Simulation summary

Q: What does r²SCAN give for LiYbCd (space group P-6m2) (-4.5% uniaxial strain along [11-20], other dimensions held)?
A: The average nearest-neighbor distance ⟨d_NN⟩ is 2.918 Å, the minimum first-shell distance around Yb is 3.243 Å and the maximum distance from Yb to its first-shell neighbors is 3.582 Å.

Q: What does r²SCAN+D3(BJ) give for Sn₂NbS₄Se₂ (space group P3m1, No. 156) (in the NbMo₂S₄Se₂ lattice)?
A: The average nearest-neighbor distance ⟨d_NN⟩ is 2.518 Å and the mean bond length between the Sn site and its 6 nearest neighbours is 2.501 Å.